low-density a-InGaZnO4 (ρ = 5.53 g/cm³), Zn atom (bonded to 3 O and 1 H; to 4 O without the defect; 1.78 Å from the defect) at an O vacancy holding one H (charge +1; as H on metal; the missing O was bonded to 1 Ga and 3 Zn; nearest metals Ga at 1.9 Å, Zn at 2.1 Å, Zn at 2.7 Å, Zn at 3.3 Å and Zn at 3.4 Å) by r2SCAN meta-GGA (remark: such values missed their lab check; a learned potential made the glass) → ⁶⁷Zn quadrupole coupling C_Q (eQV_zz/h) 28.7 MHz, η (EFG) 0.79
low quartz (silicon(IV) oxide), nearest-neighbor V_O–F_O pair, charge 0, spin 1/2, about C1 symmetry, nucleus: Si with 2 O at 1.65 Å and 1 Si at 2.40 Å, part of the defect and with the most spin by PBEsol on HSE06 geometries → site spin magnetisation (Voronoi-cell integration) 0.572 electrons